First-principles data

| Compound | Space group | Case | Method | Result | experiment |
|---|---|---|---|---|---|
| As2 S1 Te2 | - | 2D slab, bilayer, parallel stacking, Te over S | HSE06+D3 | lattice constant a 3.869 Å; mean distance to the nearest neighbour 2.734 Å; height between the outermost atoms 16.02 Å; spacing of the two layers' centres 9.685 Å | - |
| Bi1 S2 Sc3 | Immm | - | DFT (r2SCAN) | lattice constant a 3.850 Å; lattice constant b 5.597 Å; lattice constant c 11.64 Å; density 5.401 g/cm³; mean distance to the nearest neighbour 2.642 Å; mean distance from S to its 6 nearest neighbours 2.701 Å | - |
| cubic strontium titanate | - | - | hybrid DFT (HSE06) | lattice constant a 3.898 Å; density 5.145 g/cm³; mean distance to the nearest neighbour 2.110 Å; mean distance from Sr to its 12 nearest neighbours 2.756 Å | a = 3.89 Å (cubic perovskite), density = 5.122 g/cm³ (293 K) |
| Bi2 Po2 S1 | - | 2D slab, bilayer, parallel stacking, Po over Bi | HSE06+D3 | lattice constant a 4.287 Å; mean distance to the nearest neighbour 3.039 Å; height between the outermost atoms 17.49 Å; spacing of the two layers' centres 10.38 Å | - |
| Cu3 K2 P2 Rb1 | R-3m | - | hybrid DFT (HSE06) | lattice constant a 5.803 Å; lattice constant c 20.12 Å; density 3.533 g/cm³; mean distance to the nearest neighbour 2.704 Å; mean distance from K to its 14 nearest neighbours 3.488 Å | - |
| Mo1 S8 Ta2 Zr1 | Cm | - | r2SCAN+D3(BJ) | lattice constant a 25.13 Å; lattice constant b 3.337 Å; lattice constant c 5.818 Å; density 5.633 g/cm³; mean distance to the nearest neighbour 2.454 Å; β of the conventional cell 103.3 ° | - |
| Ag3 In1 Mg2 | P-3m1 | - | DFT (r2SCAN) | lattice constant a 4.720 Å; lattice constant c 5.744 Å; density 7.299 g/cm³; mean distance to the nearest neighbour 2.843 Å; mean distance from In to its 8 nearest neighbours 2.904 Å | - |
| Ga1 In1 Se3 | R3m | - | r2SCAN+D3(BJ) | lattice constant a 3.921 Å; lattice constant c 28.69 Å; density 5.498 g/cm³; mean distance to the nearest neighbour 2.495 Å; mean distance from Ga to its 4 nearest neighbours 2.453 Å | - |
| As2 Ba1 Cr1 Ni1 | I-4m2 | - | DFT (PBEsol) | lattice constant a 3.917 Å; lattice constant c 12.95 Å; density 6.650 g/cm³; mean distance to the nearest neighbour 2.574 Å; mean distance from Cr to its 4 nearest neighbours 2.380 Å | - |
| Co1 La1 P1 Si1 | P4/nmm | - | DFT (PBEsol) | lattice constant a 4.056 Å; lattice constant c 8.853 Å; density 5.858 g/cm³; mean distance to the nearest neighbour 2.424 Å; mean distance from Si to its 5 nearest neighbours 2.264 Å | - |
| Al1 In1 Ta1 Zr1 | P4mm | - | DFT (r2SCAN) | lattice constant a 2.992 Å; lattice constant c 8.548 Å; density 8.983 g/cm³; mean distance to the nearest neighbour 2.899 Å; mean distance from Al to its 12 nearest neighbours 2.921 Å | - |
| Ca2 In2 S5 | - | 2D slab, parallel bilayer, S-on-S stacking | HSE06+D3 | lattice constant a 4.006 Å; mean distance to the nearest neighbour 2.543 Å; height between the outermost atoms 30.13 Å; spacing of the two layers' centres 16.99 Å | - |